DFT results

pristine CoSi2(111) terminated by a complete Si–Co–Si triple layer, O atom (in OH; bonded to H, and to Si and Co of the surface) of reacted CF3COOH (split into OH (on Co and Si) and C2F3O (on Co and Si)), adsorbate coverage of 0.91 per nm² | RPBE ΔSCF on r2SCAN+rVV10 geometries (remark: not checked against measurements; other products may be lower) | O 1s core-electron binding energy shift (ΔCEBE) from the O with bonded neighbours H and C in CF3COOH vapour, once the pre-adsorption work function is added to the surface value: -4.17 eV
non-crystalline In–Ga–Zn oxide with [In]:[Ga]:[Zn] = 1:4:1, O atom (neighbours Ga at 1.82 Å (which has 4 O), Zn at 1.90 Å (4 O), Ga at 1.92 Å (3 O); 3.29 Å from the defect) at an O vacancy holding one H (charge -1; as H on metal; the missing O was bonded to 1 In and 2 Ga; nearest metals Ga at 1.7 Å, In at 1.8 Å, Ga at 2.3 Å, Ga at 3.2 Å and Ga at 3.3 Å) | LAK ΔSCF on r2SCAN geometries (remark: not checked against measurements; a learned potential made the glass; metals trap two of the electrons, and in HSE06 such forms are almost never as stable as charge +1; without the cell's charged background, about 0.2 eV higher per unit of positive charge) | O 1s binding energy relative to the average for oxygen in the defect-free film: -0.66 eV